FePd [C2/m] by PET-OMat-S (machine-learned potential) -> mean atomic volume 12.7 Å^3/atom
Th2Zn [I4/mcm] by BLYP -> N(E) within ~0.2 eV of E_F 1.185 states/eV per atom
Ru2LaCaO6 [Fm-3m] by DFT-PBE (remark: doubtful) -> max. atomic spin moment m_s 0.793 μ_B
VTi3O8 [C2/m] by PW91 -> max. atomic spin moment m_s 0.764 μ_B
BiSbS3 [C2/m] by DFT (LDA) -> mean atomic volume 23.0 Å^3/atom
FeMnO3 [R-3] by PBE+rVV10L (remark: doubtful: it includes the strain energy of another functional's geometry) -> E_form -1.58 eV/atom
Ni2Pd [I4/mmm], magnetic moments reversed on every other (100) plane by DFT-PBE -> density 9.997 g/cm³, average nearest-neighbor distance ⟨d_NN⟩ 2.501 Å
PtTaSe4 [P2/m], at p = 1 GPa by optB88-vdW -> theoretical band gap 0.00 eV